Calculated properties

We ran HSE06 on AuVO4 [P21/m, monoclinic] and found that its theoretical minimum direct energy gap is 2.65 eV and its bandgap calculated with spin–orbit coupling (SOC) is 2.35 eV. When Al2GeTe2 [P-3m1, trigonal] is calculated with HSE06, the theoretical minimum direct energy gap is 1.32 eV and the bandgap calculated with spin–orbit coupling (SOC) is 1.25 eV. When Bi2SeS2 [Pnma] is calculated with HSE06, the theoretical minimum direct energy gap is 1.39 eV and the bandgap calculated with spin–orbit coupling (SOC) is 0.94 eV. When NaSr5GeSe5 [Cm, monoclinic] is calculated with HSE06, the theoretical minimum direct energy gap is 1.99 eV and the bandgap calculated with spin–orbit coupling (SOC) is 1.94 eV. When YbMgHf2S6 [C2/m, monoclinic] is calculated with HSE06, the theoretical minimum direct energy gap is 1.27 eV and the bandgap calculated with spin–orbit coupling (SOC) is 0.69 eV. We ran HSE06 on BaPdS2 [Cmcm, orthorhombic] and found that its theoretical minimum direct energy gap is 1.32 eV. When GdUO4 [I41/amd, tetragonal] is calculated with HSE06, the theoretical minimum direct energy gap is 2.51 eV. We ran HSE06 on cubic perovskite barium metastannate and found that its theoretical minimum direct energy gap is 3.05 eV, its bandgap calculated with spin–orbit coupling (SOC) is 2.61 eV, its crystallographic density Dx is 7.21 g/cm^3 and its ΔE vs. competing phases is -27 meV per atom. Experiment gives it a smallest direct gap of 3.5 eV (cubic perovskite, approximate), a band gap of 3.1 eV (perovskite) and a density of 7.24 g/cm³ (cubic, 298 K). We ran r2SCAN+rVV10 on Li2MgSe2 [P42/nmc, tetragonal] and found that its theoretical minimum direct energy gap is 3.23 eV. When cubic potassium bismuthate [Pn-3, cubic] is calculated with HSE06, the theoretical minimum direct energy gap is 2.12 eV and the bandgap calculated with spin–orbit coupling (SOC) is 2.10 eV. As measured, KBiO3 (phase not stated) has a band gap of 2.04 eV. When Cs8Mg3Cd9Te4S12 [Pc, monoclinic] is calculated with HSE06, the theoretical minimum direct energy gap is 3.06 eV. When RbVMoO6 [Pnma, orthorhombic] is calculated with HSE06, the theoretical minimum direct energy gap is 4.45 eV. We ran HSE06 on Tl2Ti2O5 [C2/m, monoclinic] and found that its theoretical minimum direct energy gap is 3.35 eV and its bandgap calculated with spin–orbit coupling (SOC) is 3.19 eV. We ran r2SCAN on UB6O12 [P21/c] and found that its theoretical minimum direct energy gap is 1.66 eV. We ran HSE06 on Cs2RbMg2Cl7 [I4/mmm] and found that its theoretical minimum direct energy gap is 6.39 eV. We ran r2SCAN+D4 on YAgThTe4 [P2/m, monoclinic] and found that its theoretical minimum direct energy gap is 1.63 eV.